DFT results

Compound & Space group & System & Theory & Remark & Result & observed \\
\hline
Ti4SnSiN2 & P-6m2 & P substituting for N, 1 in 8 & r2SCAN & - & lattice constant a 3.114 Å; lattice constant c 13.13 Å; mean distance from the doped site to its 6 nearest neighbours 2.293 Å; change in volume per atom 3.802 % & - \\
Ba2Si3O8 & P21/c & (100) surface, 12.4 Å film & vdW-DF2 & doubtful: it includes the strain energy of another functional's geometry & surface energy 0.76 J/m2 & - \\
Sc3Hf2N4 & C2/m & - & r2SCAN & - & lattice constant a 10.62 Å; lattice constant b 3.217 Å; lattice constant c 7.820 Å; density 7.888 g/cm³; mean distance to the nearest neighbour 2.195 Å; β of the conventional cell 120.4 ° & - \\
tetragonal ordered CdS₀.₂Se₀.₈ & I4̄, #82 & neutral Cd-site vacancy (VCd) (next to 1 S and 3 Se), 30-atom host supercell & HSE06 & doubtful & net spin moment of the cell 1.997 μB & - \\
hexagonal Zr₆PdTe₂(101̄0) surface & P6̄2m, #189 & 6.7-Å-thick slab & HSE06 & - & density of states within about 0.2 eV of the Fermi level 1.262 states/eV per atom & - \\
monoclinic Ag₅F₃Br₂ & C2/m, #12 & - & SevenNet-l3i5 (machine-learned potential) & doubtful: it relaxed to a cell whose proportions differ from the given one's by over 8% & shear modulus (Hill average) 4.94 GPa; Young's modulus (Hill average) 14.31 GPa; Poisson's ratio (Hill average) 0.449; longitudinal speed of sound in a polycrystal 2.859 km/s; transverse speed of sound in a polycrystal 0.870 km/s; elastic Debye temperature 110.2 K & - \\
tetragonal Ta₄Ir(100) surface & I4/m, #87 & 10.7-Å-thick slab & HLE17 & - & work function 4.16 eV & - \\
tetragonal ZrGeO₄ & I4₁/a, #88 & Te-for-Ge substitution (TeGe), on 1 of 4 sublattice sites & r²SCAN+rVV10 & - & computed widest gap near the Fermi level 2.882 eV; computed gap between filled and empty levels 2.882 eV & - \\
tetragonal ordered Cd₀.₇₅Hg₀.₂₅Te & I4̄2m, #121 & Bi-for-Cd substitution (BiCd) (site 2 of 2), on 1 of 15 sublattice sites & AK13 & - & computed widest gap near the Fermi level 1.363 eV; computed gap between filled and empty levels 0.000 eV & Cd0.75Hg0.25Te (alloy, F-43m): optical gap 1.03 eV (film, electrodeposited, annealed at 300 C, optical absorption) \\
IrCo3Ni2 & P3m1 & (11-20) surface, 7.7 Å film & PBEsol & - & surface energy 2.78 J/m2 & - \\
orthorhombic WPt₂Si₃ & Pmc2₁, #26 & - & r2SCAN & - & density of states within about 0.4 eV of the Fermi level 0.198 states/eV per atom & - \\
4Hb-TaSe₂ & P6₃/mmc, #194 & Sb-for-Se substitution (SbSe) (site 2 of 2), on 1 of 32 sublattice sites & HSE06+D3(BJ) & doubtful: the cells may differ in a second way, such as a distortion that only some of them made, so their differences needn't come from the stated change & density of states within about 0.4 eV of the Fermi level 0.414 states/eV per atom & - \\
trigonal In₄P₂AsSb(112̄0) surface & P3m1, #156 & 6.4-Å-thick slab & HSE06 & - & ionization energy 5.48 eV & - \\
Y2PdIn8 & P4/mmm & Sn substituting for In (site 1 of 3), 1 in 24 & r²SCAN+SOC & - & density of states within about 0.4 eV of the Fermi level 0.344 states/eV per atom & - \\
cubic Ir₇Pt & Fm3̄m, #225 & neutral Ir-site vacancy (VIr) (next to 12 Ir), 32-atom host supercell & r2SCAN & - & density of states within about 0.4 eV of the Fermi level 1.062 states/eV per atom & - \\
Ba2Bi2O2Te3 & C2/m & - & PBEsol & - & computed smallest direct gap 1.258 eV & - \\
orthorhombic CaMg₅Cu₂ & Immm, #71 & - & PET-MAD-S 1.6 (machine-learned potential) & - & lowest optical phonon at the zone centre (negative if imaginary) 112.0 cm⁻¹ & - \\
orthorhombic TiCo(010) surface & Pnma, #62 & 10.2-Å-thick slab & PBEsol & doubtful: this method may have relaxed the cell to another structure than the given one & work function 4.49 eV & - \\
tetragonal Pt₉ZnIn₂ & P4/mmm, #123 & Ag-for-Pt substitution (AgPt) (site 1 of 4), on 1 of 18 sublattice sites & PBEsol & - & density of states within about 0.4 eV of the Fermi level 0.697 states/eV per atom & - \\
GeSb₂Te₄ & - & neutral Te-site vacancy (VTe) (next to 6 Sb) in a sheet, pure-element reservoirs, 28-atom supercell & MACE-MPA-0 (machine-learned potential) & - & defect formation energy 1.34 eV & - \\
Pt6Ni2Al & - & (001) film, about 8 Å thick (on the ordered crystal's own axes), with Ir for the outermost Pt & PBEsol & - & density of states within about 0.2 eV of the Fermi level 1.526 states/eV per atom; spin polarisation near the Fermi level -8.02 %; largest spin moment on one atom 0.195 μB & - \\
cubic WO₂(110) surface & Fm3̄m, #225 & 8.6-Å-thick slab & r²SCAN+rVV10 & - & density of states within about 0.2 eV of the Fermi level 0.913 states/eV per atom & - \\
tetragonal Ti₂Ga₃(100) surface & P4/m, #83 & 21.7-Å-thick slab & vdW-DF3-opt1 & - & work function 4.21 eV & - \\
In3GaTeSe3 & - & sheet & PBEsol & doubtful & electron affinity 4.43 eV & - \\
orthorhombic Si₄CGe₃ & Pmm2, #25 & P-for-Si substitution (PSi) (site 8 of 8), 6.25% P doping & PBEsol & - & density of states within about 0.4 eV of the Fermi level 0.143 states/eV per atom & - \\
CaPdCd & Pnma & (100) surface, 10.8 Å film & r²SCAN+D3(BJ)-ATM & - & surface energy 1.30 J/m2 & - \\
tetragonal ordered In₀.₈Ga₀.₂As(100) surface & I4̄, #82 & 19.0-Å-thick slab & WC & - & ionization energy 4.49 eV & - \\
monoclinic Mg₁₁PbGe₁₂O₃₆ & C2, #5 & - & HSE06 & - & lattice constant a 15.59 Å; lattice constant b 9.153 Å; lattice constant c 10.09 Å & - \\
Cs2AgFeCl6 & Fm-3m & (110) surface, 10.7 Å film & PBEsol & not the ground state & surface energy 0.20 J/m2 & - \\
orthorhombic ordered Mg₀.₅Zn₀.₅O(100) surface & Pmma, #51 & 6.4-Å-thick slab & HSE12 & - & computed band gap 4.29 eV & Mg0.5Zn0.5O (alloy): band gap 4.5 eV (film, metastable solid solution) \\
orthorhombic Mo₂RhNi & Pmmm, #47 & - & r2SCAN & - & volume 13.7 Å³/atom & - \\
SrPt3P & C2/m & K substituting for Sr, 1 in 6 & MS-B86bl & doubtful: it includes the strain energy of another functional's geometry & substitution energy 2.47 eV & - \\